Simulation summary

At the r²SCAN level, Y4ScMg3 [P4/mmm] shows a density of 3.49 g/cm³, an energy above competing phases of 31 meV/atom and a states at Fermi level of 1.38 per eV per atom.
According to HSE06, Th3OsTe2 [C2/m] has a volume of 30.8 Å³/atom.
At the Boltzmann equation in PET-MAD, on a structure that the potential relaxed and DFT didn't level, Sc4Ge3O12 [P-1] (temperature: 300, grain: 20) shows a mean lattice thermal conductivity at 300 K by the Boltzmann equation in a learned potential of 5.39 W/(m K), a lattice thermal conductivity in its best direction at 300 K by the Boltzmann equation in a learned potential of 6.18 W/(m K), a lattice thermal conductivity in its worst direction at 300 K by the Boltzmann equation in a learned potential of 4.75 W/(m K), a ratio of the best direction's lattice thermal conductivity to the worst's at 300 K by the Boltzmann equation in a learned potential of 1.30, a mean lattice thermal conductivity with one isotope of each element at 300 K by the Boltzmann equation in a learned potential of 5.41 W/(m K) and a mean width of the phonons, as a share of their frequency, at 300 K by the Boltzmann equation in a learned potential of 2.73 %.
At the r2SCAN+rVV10 level, CaY6Te8 [Fm-3m] shows a net moment of 0.00 μB/atom.
At the AMSET without the carriers' screening of phonons (r2SCAN's bands fitted to HSE06's, with spin-orbit coupling) level, CdGaSbTe [R3m] shows a mobility of holes at 600 K by AMSET of 125 cm²/(V s), a peak power factor with holes at 600 K by AMSET of 22.3 μW/(cm K²), a Seebeck coefficient with 10¹⁹ holes per cm³ at 600 K by AMSET of 296 μV/K, a peak figure of merit with holes at 600 K for an assumed lattice of 0.67, a mobility of holes at 600 K by AMSET along the second-best axis of 160 cm²/(V s) and a rate at which polar phonons scatter holes in the pure crystal at 600 K of 36.2 per ps.
According to r²SCAN, the (310) surface plane of GeO2 [I-42d] has a surface energy of 0.99 J/m2.
According to r2SCAN, for the best-conducting or the mean polarisation, TaNb2VTe8 [R3m] (remark: above a zero of ε1 at 0.33 eV that is too damped to count) has an energy of the lowest plasmon for the best-conducting or the mean polarisation of 18.03 eV.
At the r2SCAN, from the optical spectrum level, ZrNi4Zn [F-43m] shows a plasma energy of the free electrons of 2.99 eV.
According to r2SCAN+U+rVV10, VWO5 [P4/n] has a net moment of 0.00 μB/atom.
According to HSE06, of the electrons alone, at long wavelengths, Mg4Ta2O9 [P21/c] has a birefringence of 0.042 and a refractive index of 1.938.
According to r²SCAN, MoNiB2 [Pnma] has a shear modulus of 161 GPa and a Young's modulus of 411 GPa.
At the AMSET without the carriers' screening of phonons (r2SCAN's bands fitted to HSE06's, with spin-orbit coupling) level, Sc2GeI2 [R-3m] shows a share of polar phonons in the pure crystal's scattering of holes at 900 K of 90 %, a ratio of the best axis's peak power factor with holes at 900 K by AMSET to the worst axis's at that doping of 80.5, a peak power factor with holes at 900 K by AMSET along the best axis of 15.1 μW/(cm K²), a conductivity with 10¹⁹ holes per cm³ at 900 K by AMSET of 161 S/cm and a mobility with 10¹⁹ holes per cm³ at 900 K by AMSET of 15 cm²/(V s).